DFT results

LaTa3O9 (space group P2_1/m, No. 11), free carriers (electrons) by r2SCAN with spin–orbit coupling → Seebeck coefficient α for a doping density of 1e+18/cm³ at room temperature -520 μV K⁻¹, Seebeck coefficient α for a doping density of 1e+19/cm³ at room temperature -326 μV K⁻¹, Seebeck coefficient α for a doping density of 1e+20/cm³ at room temperature -164 μV K⁻¹, Seebeck coefficient α for a doping density of 1e+21/cm³ at room temperature -53 μV K⁻¹
Y2Cu2O2TeSe (space group P4mm, No. 99), free carriers (electrons) by HSE06 with spin–orbit coupling → Seebeck coefficient α for a doping density of 1e+18/cm³ at room temperature -354 μV K⁻¹, Seebeck coefficient α for a doping density of 1e+19/cm³ at room temperature -170 μV K⁻¹, Seebeck coefficient α for a doping density of 1e+20/cm³ at room temperature -53 μV K⁻¹, Seebeck coefficient α for a doping density of 1e+21/cm³ at room temperature -56 μV K⁻¹
Zr2TiPd4As4 (space group Pm, No. 6), free carriers (electrons) by HSE06 with spin–orbit coupling → Seebeck coefficient α for a doping density of 1e+18/cm³ at room temperature -2 μV K⁻¹, Seebeck coefficient α for a doping density of 1e+19/cm³ at room temperature -2 μV K⁻¹, Seebeck coefficient α for a doping density of 1e+20/cm³ at room temperature -3 μV K⁻¹, Seebeck coefficient α for a doping density of 1e+21/cm³ at room temperature -15 μV K⁻¹
LuSF (space group R-3m), holes by HSE06 with spin–orbit coupling → Seebeck coefficient α for a doping density of 1e+18/cm³ at room temperature 454 μV K⁻¹, Seebeck coefficient α for a doping density of 1e+19/cm³ at room temperature 263 μV K⁻¹, Seebeck coefficient α for a doping density of 1e+20/cm³ at room temperature 120 μV K⁻¹, Seebeck coefficient α for a doping density of 1e+21/cm³ at room temperature 46 μV K⁻¹
MgCdSn2As4 (space group I-4), holes by r2SCAN with spin–orbit coupling (remark: The undoped crystal's own electrons and holes change the coefficient by 10 μV/K or more up to 10¹⁸ per cm³ at 600 K and up to 10¹⁹ at 900 K, and the second set's often at heavier doping and lower temperature too. Those values, of which some even have their sign reversed, hang on the gap, and on giving electrons and holes the same relaxation time. r2SCAN usually makes a gap too narrow. HSE06 gives these bands a gap of 0.80 eV) → Seebeck coefficient α for a doping density of 1e+18/cm³ at room temperature 448 μV K⁻¹, Seebeck coefficient α for a doping density of 1e+19/cm³ at room temperature 264 μV K⁻¹, Seebeck coefficient α for a doping density of 1e+20/cm³ at room temperature 120 μV K⁻¹, Seebeck coefficient α for a doping density of 1e+21/cm³ at room temperature 47 μV K⁻¹
C3H4LiN7O (space group P-1, No. 2), holes by r2SCAN with spin–orbit coupling → Seebeck coefficient α for a doping density of 1e+18/cm³ at room temperature 734 μV K⁻¹, Seebeck coefficient α for a doping density of 1e+19/cm³ at room temperature 536 μV K⁻¹, Seebeck coefficient α for a doping density of 1e+20/cm³ at room temperature 336 μV K⁻¹, Seebeck coefficient α for a doping density of 1e+21/cm³ at room temperature 130 μV K⁻¹
KAlSi3O8 (space group P-1, No. 2), free carriers (electrons) by HSE06 with spin–orbit coupling → Seebeck coefficient α for a doping density of 1e+18/cm³ at room temperature -405 μV K⁻¹, Seebeck coefficient α for a doping density of 1e+19/cm³ at room temperature -214 μV K⁻¹, Seebeck coefficient α for a doping density of 1e+20/cm³ at room temperature -69 μV K⁻¹
AgAsSe3F6 (space group C2/m), electrons by r2SCAN with spin–orbit coupling → Seebeck coefficient α for a doping density of 1e+18/cm³ at room temperature -586 μV K⁻¹, Seebeck coefficient α for a doping density of 1e+19/cm³ at room temperature -389 μV K⁻¹, Seebeck coefficient α for a doping density of 1e+20/cm³ at room temperature -198 μV K⁻¹, Seebeck coefficient α for a doping density of 1e+21/cm³ at room temperature -56 μV K⁻¹
AuSnAs (space group C2, No. 5), holes by HSE06 with spin–orbit coupling → Seebeck coefficient α for a doping density of 1e+18/cm³ at room temperature 256 μV K⁻¹, Seebeck coefficient α for a doping density of 1e+19/cm³ at room temperature 170 μV K⁻¹, Seebeck coefficient α for a doping density of 1e+20/cm³ at room temperature 86 μV K⁻¹, Seebeck coefficient α for a doping density of 1e+21/cm³ at room temperature 35 μV K⁻¹
RhPS4 (space group P-1, No. 2), free carriers (electrons) by r2SCAN with spin–orbit coupling (remark: The undoped crystal's own electrons and holes change the coefficient by 10 μV/K or more up to 10¹⁸ per cm³ at 900 K, and the second set's often at heavier doping and lower temperature too. Those values hang on the gap, and on giving electrons and holes the same relaxation time. r2SCAN usually makes a gap too narrow. HSE06 gives these bands a gap of 2.11 eV) → Seebeck coefficient α for a doping density of 1e+18/cm³ at room temperature -615 μV K⁻¹, Seebeck coefficient α for a doping density of 1e+19/cm³ at room temperature -417 μV K⁻¹, Seebeck coefficient α for a doping density of 1e+20/cm³ at room temperature -229 μV K⁻¹, Seebeck coefficient α for a doping density of 1e+21/cm³ at room temperature -79 μV K⁻¹
CuGaGeS4 (space group I-4, No. 82), free carriers (electrons) by HSE06 with spin–orbit coupling → Seebeck coefficient α for a doping density of 1e+18/cm³ at room temperature -420 μV K⁻¹, Seebeck coefficient α for a doping density of 1e+19/cm³ at room temperature -243 μV K⁻¹, Seebeck coefficient α for a doping density of 1e+20/cm³ at room temperature -107 μV K⁻¹, Seebeck coefficient α for a doping density of 1e+21/cm³ at room temperature -42 μV K⁻¹
CuBC4N4 (space group P-43m, No. 215), holes by r2SCAN with spin–orbit coupling (remark: The holes are so heavy that they may hop rather than move in bands, which the calculation assumes) → Seebeck coefficient α for a doping density of 1e+18/cm³ at room temperature 805 μV K⁻¹, Seebeck coefficient α for a doping density of 1e+19/cm³ at room temperature 607 μV K⁻¹, Seebeck coefficient α for a doping density of 1e+20/cm³ at room temperature 409 μV K⁻¹, Seebeck coefficient α for a doping density of 1e+21/cm³ at room temperature 215 μV K⁻¹
NaIO3 (space group Pnma, No. 62), free carriers (electrons) by HSE06 with spin–orbit coupling → Seebeck coefficient α for a doping density of 1e+18/cm³ at room temperature -603 μV K⁻¹, Seebeck coefficient α for a doping density of 1e+19/cm³ at room temperature -406 μV K⁻¹, Seebeck coefficient α for a doping density of 1e+20/cm³ at room temperature -214 μV K⁻¹, Seebeck coefficient α for a doping density of 1e+21/cm³ at room temperature -69 μV K⁻¹
double perovskite Ca2TiSiO6, free carriers (electrons) by r2SCAN with spin–orbit coupling → Seebeck coefficient α for a doping density of 1e+18/cm³ at room temperature -665 μV K⁻¹, Seebeck coefficient α for a doping density of 1e+19/cm³ at room temperature -468 μV K⁻¹, Seebeck coefficient α for a doping density of 1e+20/cm³ at room temperature -276 μV K⁻¹, Seebeck coefficient α for a doping density of 1e+21/cm³ at room temperature -117 μV K⁻¹
BaMgP2O7 (space group P21/c), electrons by r2SCAN with spin–orbit coupling → Seebeck coefficient α for a doping density of 1e+18/cm³ at room temperature -409 μV K⁻¹, Seebeck coefficient α for a doping density of 1e+19/cm³ at room temperature -218 μV K⁻¹, Seebeck coefficient α for a doping density of 1e+20/cm³ at room temperature -72 μV K⁻¹
Ba3Si6O12N2 (space group P-3), electrons by r2SCAN with spin–orbit coupling → Seebeck coefficient α for a doping density of 1e+18/cm³ at room temperature -408 μV K⁻¹, Seebeck coefficient α for a doping density of 1e+19/cm³ at room temperature -217 μV K⁻¹, Seebeck coefficient α for a doping density of 1e+20/cm³ at room temperature -71 μV K⁻¹